Q: What does r²SCAN + SOC give for holes in Ba3In2O5Se in #123 (remark: The undoped crystal's own electrons and holes change the coefficient by 10 μV/K or more up to 10¹⁹ per cm³ at 900 K, and the second set's often at heavier doping and lower temperature too. Those values hang on the gap, and on giving electrons and holes the same relaxation time. r2SCAN usually makes a gap too narrow. HSE06 gives these bands a gap of 1.31 eV)?
A: The maximum power factor divided by relaxation time at 300 K with a Seebeck coefficient magnitude of at least 100 μV/K is 4.4 ×10¹⁰ W/(m K² s).

Task: estimate the r²SCAN + SOC result for holes in 1:2 ordered perovskite barium calcium niobate.
Answer: peak τ-scaled power factor σS²/τ at 300 K 32 ×10¹⁰ W/(m K² s), peak τ-scaled power factor σS²/τ at 600 K 48 ×10¹⁰ W/(m K² s) and peak τ-scaled power factor σS²/τ at 900 K 54 ×10¹⁰ W/(m K² s)

Q: What does HSE06 + SOC give for holes in NaAlSe2 in I4/mcm?
A: The peak τ-scaled power factor σS²/τ at 300 K is 21 ×10¹⁰ W/(m K² s), the peak τ-scaled power factor σS²/τ at 600 K is 47 ×10¹⁰ W/(m K² s) and the peak τ-scaled power factor σS²/τ at 900 K is 63 ×10¹⁰ W/(m K² s).

Task: estimate the HSE06 + SOC result for holes in hafnium platinum germanide (HfPtGe) in #62.
Answer: peak τ-scaled power factor σS²/τ at 300 K 9.1 ×10¹⁰ W/(m K² s), peak τ-scaled power factor σS²/τ at 600 K 17 ×10¹⁰ W/(m K² s) and peak τ-scaled power factor σS²/τ at 900 K 20 ×10¹⁰ W/(m K² s)

Q: What does HSE06 + SOC give for holes in MgHfO3 in R3c?
A: The peak τ-scaled power factor σS²/τ at 300 K is 19 ×10¹⁰ W/(m K² s), the peak τ-scaled power factor σS²/τ at 600 K is 32 ×10¹⁰ W/(m K² s) and the peak τ-scaled power factor σS²/τ at 900 K is 34 ×10¹⁰ W/(m K² s).

Q: What does HSE06 + SOC give for holes in ZnIn2SeS3 in #10?
A: The maximum power factor divided by relaxation time at 300 K with a Seebeck coefficient magnitude of at least 100 μV/K is 5.5 ×10¹⁰ W/(m K² s).

Q: What does HSE06 + SOC give for holes in Be2SeS in #115?
A: The maximum power factor divided by relaxation time at 300 K with a Seebeck coefficient magnitude of at least 100 μV/K is 8.3 ×10¹⁰ W/(m K² s) and the maximum power factor divided by relaxation time at 600 K with a Seebeck coefficient magnitude of at least 100 μV/K is 32 ×10¹⁰ W/(m K² s).

Q: What does r²SCAN + SOC give for holes in Ag2HgGeS4 in #121 (remark: The undoped crystal's own electrons and holes change the coefficient by 10 μV/K or more up to 10¹⁸ per cm³ at 600 K and up to 10¹⁹ at 900 K, and the second set's often at heavier doping and lower temperature too. Those values, of which some even have their sign reversed, hang on the gap, and on giving electrons and holes the same relaxation time. r2SCAN usually makes a gap too narrow. HSE06 gives these bands a gap of 1.22 eV)?
A: The peak τ-scaled power factor σS²/τ at 300 K is 20 ×10¹⁰ W/(m K² s), the peak τ-scaled power factor σS²/τ at 600 K is 47 ×10¹⁰ W/(m K² s) and the peak τ-scaled power factor σS²/τ at 900 K is 62 ×10¹⁰ W/(m K² s).